Calculated properties

Calculations on an N atom (bonded to 3 F, and to Zr of the surface) of intact adsorbed NF3 on clean m-ZrO₂(1̄11) (adsorbate coverage of 0.75 per nm²) with r2SCAN+rVV10 (remark: at best metastable, as a reacted form is lower) yield a shortest N-F bond distance of 1.36 angstrom, a d_max(N–F) of 1.38 angstrom, a N–Zr bond length to the surface of 2.66 angstrom and a vertical position with respect to the top non-H surface atom prior to adsorption of 1.2 angstrom.